## amorphous InGaZnO4 (cooled at 3 K/ps), O atom (bonded to 1 In, 1 Ga and 1 Zn; 2.76 Å from the defect) at an O vacancy holding two H (charge 0; as two H on metals; the missing O was bonded to 1 In, 1 Ga and 2 Zn; nearest metals Ga at 1.9 Å, Zn at 2.2 Å, In at 2.4 Å, Zn at 2.5 Å and Ga at 3.5 Å)
DFT (r2SCAN) results
remark: such values missed their lab check; a learned potential made the glass
oxygen-17 quadrupolar coupling C_Q: 5.33 MHz
electric field gradient asymmetry parameter: 0.85

## bare Ru(0001) versus methylated amorphous SiO2 (a model of SiOCH), with 2.8 Si-CH3 and 1.4 OH per nm², initial uptake of tricarbonyl(trimethylenemethane)ruthenium after the inhibitor thiophene (100 Pa; a full layer wherever it stays), precursor at 10 Pa
transition-state theory on rev-vdW-DF2//r2SCAN+rVV10 (no better than guessing on published processes) results
remark: this method missed its lab check on sticking probabilities; first steps on ideal surfaces, not a film's selectivity; one patch of a glass that a learned potential made; the limits are for a further step that takes 1 s or no time; the slab may have a lower form; this approach missed its lab check on selectivity; uptake on Ru(0001) may be too high; uptake on SiOCH may be too low
lower bound on the uptake rate on Ru(0001) relative to that on SiOCH at 250 °C, as log10: 4.3
lower bound on the uptake rate on Ru(0001) relative to that on SiOCH at 350 °C, as log10: 1.9
upper bound on log10 of the uptake-rate ratio, Ru(0001) to SiOCH, at 250 °C: 6.6
upper bound on log10 of the uptake-rate ratio, Ru(0001) to SiOCH, at 350 °C: 7.7

## a-HfO2 slab with 6.7 surface OH per nm², reaction Ta(NMe2)5 → Ta(NMe2)4* + NMe2* (with one of the surface's OH pulled off it and onto the Ta, so that the unit has no bond to the surface; Ta(NMe2)5 = pentakis(dimethylamido)tantalum), 1.19 nm² cell
r2SCAN+rVV10 results
remark: one patch of a glass that a learned potential made
lower bound on the magnitude of the imaginary vibrational frequency at the transition state: 70 cm⁻¹

## amorphous In-Zn oxide (In:Zn = 1:3), O atom (bonded to 1 In and 3 Zn; 2.66 Å from the defect) at an O vacancy (charge +2; the missing O was bonded to 1 In and 3 Zn; nearest metals Zn at 1.7 Å, In at 2.0 Å, Zn at 2.6 Å, Zn at 3.1 Å and Zn at 3.2 Å)
DFT (r2SCAN) results
remark: such values missed their lab check; a learned potential made the glass
oxygen-17 quadrupolar coupling C_Q: 2.21 MHz
electric field gradient asymmetry parameter: 0.80

## RuCp2 adsorbed on Ru(0001) precovered with 7.5 H per nm², 1.59 nm² cell
r2SCAN+rVV10//rev-vdW-DF2 results
remark: the same calculation in rev-vdW-DF2 missed its lab check on clean surfaces
adsorption energy, with more negative values meaning stronger binding: -1.37 eV
change in adsorbate binding energy from the clean surface (positive = weakened, negative = strengthened): 0.09 eV

## Gd-doped wurtzite AlN with Gd on 16.7% of cation sites, (0001) film at -1% biaxial strain, one quasi-random Al40Gd8N48 cell, lowest unconstrained path found for polarization reversal in 48 formula units
HSE06 on r2SCAN+rVV10 geometries results
remark: not checked against measurements
barrier height for polarization switching: 60.6 meV per formula unit

## wurtzite ZnO with 8.33% of the anions replaced by Se, stress-free, Zn48O44Se4 cell
DFT (r2SCAN) results
remark: not checked against measurements
k_t²: 6.7 %

## beta-N4Si3 (#176), Si_{i}, net spin 1 μB at charge -1 and 0 μB at charge -2
hybrid DFT (HSE06) results
remark: such values missed their lab check
luminescence band width at 0 K for capture of a hole by the defect with charge -2: 0.54 eV

## amorphous indium-zinc oxide (2:1 In:Zn), O atom (bonded to 3 In and 1 Zn; 3.86 Å from the defect) at an O vacancy holding one H (charge -1; as H on metal; the missing O was bonded to 3 In and 1 Zn; nearest metals Zn at 1.8 Å, In at 1.8 Å, In at 2.2 Å, Zn at 2.9 Å and In at 3.2 Å)
LAK on r2SCAN geometries results
remark: such values missed their lab check; a learned potential made the glass; it may ionize in a larger cell; metals trap two of the electrons, and in HSE06 such forms are almost never as stable as charge +1
oxygen-17 quadrupolar coupling C_Q: -1.13 MHz

## gaseous Mo(C11H19N2)2(NtBu)O (C11H19N2 has SMILES CC(C)(C)c1cc(C(C)(C)C)[n-]n1), from the crystal with space group P-1, 2 formula units per primitive cell
rev-vdW-DF2 results
total dipole moment μ_tot: 2.28 D
mean Mo-O bond length: 1.714 Å
mean Mo-N bond length: 2.089 Å

## fluorinated silicate glass (SiOF) containing 7 at.% F (Si36F8O68 cell), reaction Si-F + H2O → Si-OH + HF of one molecule with one Si-F bond, at one 1.58 Å bond picked for a low product, with the attacked Si bonded to 1 F and 3 O, and the leaving F to 1 Si
r2SCAN+rVV10 results
remark: the glass is a bond-switching model
ZPE(pre-reaction complex) − ZPE(free molecule) − ZPE(empty glass): 0.05 eV
zero-point energy correction to the transition-state energy relative to the free gas and the empty glass: 0.01 eV
zero-point contribution to the reaction energy (referenced to the isolated molecule and the empty glass, by-product in the gas phase): -0.02 eV

## (Zn, Si)-codoped w-AlN with Zn on 16.7% and Si on 16.7% of cation sites, (0001) film at -1% biaxial strain, one quasi-random Al32Zn8Si8N48 cell
r2SCAN+rVV10 results
remark: not checked against measurements
unit-cell parameter a: 3.067 Å
cell parameter c: 5.025 Å

## loss of one F atom from adsorbed PF3 to the Co/Si-terminated CoSi(100) surface, leaving PF2* and F*
harmonic transition-state theory on r2SCAN+rVV10//rev-vdW-DF2 results
remark: the same calculation in rev-vdW-DF2 missed its lab check on barriers; the slab's lower magnetic state isn't used
log10 of the forward rate coefficient in s⁻¹ at 200 °C: 3.3
log10 of the forward rate coefficient in s⁻¹ at 300 °C: 4.9
log10 of the forward rate coefficient in s⁻¹ at 400 °C: 6.1
log10 of the reverse rate coefficient in s⁻¹ per surface site at 300 °C, for unit coverages of the reacting species: 7.4
log10 γ at 300 °C, γ = reaction probability per gas-surface collision: 0.0

## Ir–F bond scission in IrF* to give Ir* and F* on C-modified Ir(111) (3.9 C adatoms per nm²), 1.03 nm² cell
RPBE//rev-vdW-DF2 results
remark: the saddle has no imaginary mode on a rigid slab; the layer rearranges into a higher form than its reference, and a lower one may exist; the search may have missed a lower arrangement of the layer
barrier height from the adsorbed reactant to the transition state: 1.88 eV
activation energy of the reverse reaction from the separately adsorbed products: 0.36 eV
change in transition-state energy from the clean surface, with both energies relative to the gas: 0.28 eV

## Mo3Se4 (#148), r2SCAN structure
r2SCAN + spin-orbit coupling results
G/A (ballistic) across (0001): 0.0677 ×10¹⁵ S/m²
G/A (ballistic) across (10-10): 0.0868 ×10¹⁵ S/m²
G/A (ballistic) across (11-20): 0.0863 ×10¹⁵ S/m²
G/A (ballistic) across (10-11): 0.0793 ×10¹⁵ S/m²

## 4H-CSi (#186), H_{i}-Cl_{C} complex, 4H polytype, charge +1, spin 1/2, on the quasi-cubic site of C, about C1 symmetry, nucleus: C with 4 Si at 1.86 to 1.89 Å, 4.36 Å from the atom with the most spin
r2SCAN on HSE06 geometries results
remark: in a test radical the isotropic part was over 25% off the all-electron value
A_iso(¹³C): 44.4 MHz
dipolar part of the ¹³C hyperfine interaction, (A∥ − A_iso)/2: 0.99 MHz